Computed values

| Compound | System | Theory | Remark | Result |
|---|---|---|---|---|
| clean Si(001)-2×1 | band of the bend of SiH bonded to C and two Si (mixed with the skeletal bend at C bonded to four Si; antisymmetric Si-C stretch of C bonded to four Si; the lower in wavenumber of 2 such; 2 modes per cell) at the reacting site after the step SiH2Cl2(g) → SiHCl2* + H* (at the two atoms of one dimer (bare Si and bare C)), 2.4 nm² cell | PBEsol | the product may have lower forms; less sure, as it couples to atoms that were held | harmonic wavenumber (intensity-weighted mean) 610 cm-1 |
| α-cristobalite SiO2(101) with 4.9 single silanols per nm² | loss peak (mostly the O-H stretch of OH bonded to Hf; the higher in wavenumber of 2 such) in the infrared difference spectrum (after less before, reacting groups only, field normal to the surface, 20 cm-1 line width) of the step Hf-O-H* + ZrCl4 → Hf-O-ZrCl3* + HCl (earlier: HfCl4 binds at O-H and loses Cl as HCl, then H2O replaces the grafted group's Cl with OH, releasing HCl (three times)), 1.6 nm² cell | r2SCAN+rVV10 | such values missed their lab check in r2SCAN+rVV10; the product may have lower forms | harmonic wavenumber 3928 cm-1 |